Formula	System	Theory	Remark	ΔE_ads (negative for stable adsorption) [eV]	Change in adsorbate binding energy from the clean surface (positive = weakened, negative = strengthened) [eV]
CH3 adsorbed on Mo(110) precovered with 6.2 Br per nm²	1.12 nm² cell	rev-vdW-DF2	this method missed its lab check on clean surfaces	-2.29	0.39